{"formula": "(benzene)(1,3-cyclohexadiene)ruthenium adsorbed on TiN(111), with a full layer of NH in the places of the next N", "case": "not dissociated, surface concentration 1.08E14 cm-2", "xc": "r2SCAN+rVV10", "remark": "not checked against measurements; an idealized termination", "adsorbate binding energy E_b (more negative = stronger binding) [eV]": -0.70}
{"formula": "gas-phase reaction SnF4(NH3) → SnF4 + NH3", "xc": "ωB97M(2)//PBE0-D3(BJ)", "remark": "not checked against measurements", "BDE_298 [kJ mol⁻¹]": 114.1}
{"formula": "B2H6 precursor or reactant on a fluorinated monoclinic ZrO2(-111) surface with 18.0 fluorine atoms per nm²", "case": "not dissociated, surface concentration 0.75E14 cm-2", "xc": "r2SCAN+rVV10", "remark": "the surface is metastable, as it has a lower form", "shortest bond length between an H atom of the adsorbate and an Zr atom of the surface [Å]": 2.40, "largest change in B-H bond length on adsorption [Å]": 0.016}
{"formula": "amorphous phase of In-Ga-Zn-O with 1:3:2 cation stoichiometry", "case": "In atom (neighbours O at 2.05, 2.07, 2.10, 2.13 and 2.32 Å; nearest metal In at 3.20 Å; 4.96 Å from the defect) at an O vacancy holding one H (charge 0; as H on metal; the missing O was bonded to 2 Ga and 1 Zn; nearest metals Ga at 1.7 Å, Ga at 1.8 Å, Zn at 2.0 Å, Ga at 3.5 Å and Zn at 3.6 Å)", "xc": "LAK on r2SCAN geometries", "remark": "not checked against measurements; a learned potential made the glass; the isotropic part lacks core polarization; this form is never the stable one in HSE06", "isotropic hyperfine interaction with the indium-115 nucleus [MHz]": 68.3, "smallest-magnitude principal value of the ¹¹⁵In hyperfine tensor [MHz]": 64.3, "¹¹⁵In hyperfine coupling tensor principal component (intermediate in magnitude) [MHz]": 64.4, "¹¹⁵In HFCC (largest-magnitude principal component) [MHz]": 76.1}
{"formula": "indium gallium zinc oxide", "sg": "P2/m, monoclinic", "case": "W-vacancy pair (WIn–VGa), Ga and Zn ordered in rows, charge +2, spin 1, on the In site with 6 O at a mean 2.19 Å, about C1 symmetry, nucleus: O with 2 Ga at 1.89 to 2.17 Å and 2 Zn at 1.98 to 1.99 Å, 4.27 Å from the atom with the most spin", "xc": "r2SCAN on HSE06 geometries", "remark": "in a test radical the isotropic part was over 25% off the all-electron value", "¹⁷O Fermi contact term [MHz]": -10.2, "anisotropic part b of the ¹⁷O hyperfine interaction (A∥ = a_iso + 2b) [MHz]": -6.70}
{"formula": "non-crystalline SiOCN with 11 atom % H (represented by Si40O40N18C10H14)", "case": "reaction Si-N + H2O → Si-OH + H-N of one molecule with one Si-N bond, lowest value found among bonds of this type", "xc": "r2SCAN on r2SCAN+rVV10 geometries", "remark": "the same calculation in r2SCAN+rVV10 missed its lab check on reaction energies; the glass is a bond-switching model", "ΔE_r with respect to the isolated gas molecule and the empty glass host (exothermic if < 0) [eV]": -1.40}
{"formula": "bare W(110)", "case": "reaction HfCp2Me2 → Hf(C5H5)2Me* + Me* (HfCp2Me2 = bis(cyclopentadienyl)dimethylhafnium) at a full inhibitor layer of ethanol (bound by EtOH → C2H5O* + ½ H2; 6.7 per nm²), less one molecule per cell,, 1.48 nm² cell, gas at 10 Pa", "xc": "transition-state theory on optB88-vdW//r2SCAN+rVV10", "remark": "not checked against measurements; an unconfirmed saddle; the reference layer relaxed to a lower form; with estimated vibrations", "Arrhenius activation energy of the surface reaction starting from the adsorbed state at 250 °C [eV]": 2.19, "log10 of the surface reaction rate constant relative to the adsorbed state, k in s⁻¹, T = 250 °C": -11.1, "base-10 logarithm of the per-site forward rate in s⁻¹ at 250 °C, assuming no reverse reaction": -18.2}
{"formula": "layer of adsorbed NH2 on silicon-terminated CoSi2 (111)", "case": "in-plane cell area 1.12 nm²", "xc": "RPBE//rev-vdW-DF2", "remark": "not checked against measurements; the surface itself rearranges; may be far too high, as forms that rebuild the surface were set aside", "E_form per adsorbate (mean, 17.0 nm⁻², reference states NH3(g), H2(g)) [eV]": 0.66}
{"formula": "the gas-phase abstraction Ni(acac)2 + CH3 → Ni(CH3C(O)CHC(CH2)O)(acac) + CH4", "case": "acac: acetylacetonate", "xc": "ωB97X-D3(BJ)", "length of the newly formed C–H bond in the second product [Å]": 1.10, "MBO of the newly formed C–H bond in product 2": 1.00, "charge on the carbon centre in the second product by Hirshfeld partitioning [e]": -0.17}
{"formula": "gas-phase reaction InF3(NH3) → InF3 + NH3", "xc": "a collision-limit estimate on ωB97M(2)//PBE0-D3(BJ)", "remark": "not checked against measurements", "log10 k_∞ (s⁻¹), upper bound, 200 °C": 1.5, "log10 k_∞ (s⁻¹), upper bound, 300 °C": 4.2, "log10 k_∞ (s⁻¹), upper bound, 400 °C": 6.1}
{"formula": "pristine RuAl(110)", "case": "surface Al atom (bonded to 6 Ru and 2 Al, and to F of the adsorbate; 0.1 Å above the adsorbate-free surface's top heavy atom; one of 2 alike) beside intact adsorbed MoF6, surface concentration Γ = 1.00 nm⁻²", "xc": "RPBE ΔSCF on r2SCAN+rVV10 geometries", "remark": "its lab check passed, but had no case like this; partly dissociated, with a bond stretched by over 18%; at best metastable, as a reacted form is lower", "Al 2p3/2 binding energy shift relative to the substrate peak [eV]": 0.75}
{"formula": "amorphous In-Ga oxide (In:Ga = 1:5)", "case": "O atom (bonded to 1 In and 2 Ga; 1.69 Å from the defect) at interstitial H (charge +1; as a hydroxyl; nearest metals Ga at 2.4 Å, Ga at 2.5 Å, In at 2.5 Å, Ga at 2.8 Å and Ga at 2.9 Å)", "xc": "HSE06 on r2SCAN geometries", "remark": "such values missed their lab check; a learned potential made the glass; the sign means little, as η is near 1", "nuclear quadrupole coupling constant C_Q of ¹⁷O [MHz]": 3.91}
{"formula": "S-substituted InP (F-43m, 3.7% S occupancy on the P site, 7.3×10²⁰ cm⁻³)", "case": "periodically arranged neutral impurities, cell dimensions from r2SCAN+rVV10 for the undoped crystal, no spin-orbit interaction", "xc": "DFT-r2SCAN", "remark": "not checked against measurements", "ΔE_C on doping, lowest sublevel of the split edge [eV]": -0.146, "unfolding weight of the lowest-energy CBM sublevel [%]": 92, "doping-induced shift of the second-lowest level of the split conduction band edge [eV]": 0.552, "CB-edge spectral weight in the 2nd-lowest split level [%]": 7}
{"formula": "3-layer stack of WSi2N4 in AbBcBbA BcCaCcB CaAbAaC stacking", "case": "stacking listed bottom to top, anions in uppercase", "xc": "optB86b-vdW", "remark": "not checked against measurements", "interlayer gap d between layers 1 and 2 from the bottom, measured between facing atomic planes [Å]": 2.989, "interlayer gap d between layers 2 and 3 from the bottom, measured between facing atomic planes [Å]": 2.989}
{"formula": "gaseous Mo(C4H6)(CO)4", "case": "C4H6: butadiene", "xc": "PBE0-D3(BJ)", "dipole moment [D]": 3.67, "energy of the highest occupied molecular orbital [eV]": -6.33, "calculated E_gap (HOMO-LUMO) [eV]": 4.28, "vibrational zero-point energy [kJ mol⁻¹]": 320.4, "standard entropy S° at 298 K [J/(mol K)]": 487, "harmonic wavenumber of the strongest infrared band [cm^-1]": 2049}
{"formula": "transition state in the aqueous cleavage of the Si-O bond of Si(CH3)3-OSiH3 (a cluster model of a low-k organosilicate) by H2PO4⁻", "case": "3 further explicit waters, etchant at 1 mol/L, direct path with no adduct; at this point: Si-O forms and Si-O breaks", "xc": "ωB97M-V/SMD//B3LYP-D4", "WBI of the Si–O bond to the leaving group": 0.15, "charge of the central Si in Knizia's intrinsic atomic orbital scheme [e]": 1.52, "IAO charge on the leaving O [e]": -1.08, "Wiberg index for the partially formed Si-O bond": 0.53}